B2 CuY was studied in DFT-r2SCAN, where its density of states within about 0.2 eV of the Fermi level equals 0.542 states/eV per atom and its mean Fermi velocity equals 6.376 10⁵ m/s.
rhombohedral PbGeCTe [R3m] was studied in DFT (LDA), where its density of states within about 0.2 eV of the Fermi level equals 0.239 states/eV per atom and its mean Fermi velocity equals 12.47 10⁵ m/s.
the (110) anatase IrO$_{2}$ surface [I4$_{1}$/amd] (8.2 Å thick film) was studied in DFT-r2SCAN, where its density of states within about 0.2 eV of the Fermi level equals 0.582 states/eV per atom.
Within DFT-PBEsol, the (110) CsCl-type AuLu surface (7.4 Å thick film) (remark: doubtful) is found to have a density of states within about 0.2 eV of the Fermi level of 0.706 states/eV per atom.